Computed values

Task: estimate the DFT-PBEsol result for Li4MgTiGa2 (P-4m2).
Answer: modulus of rigidity (G) 32 GPa and E 77 GPa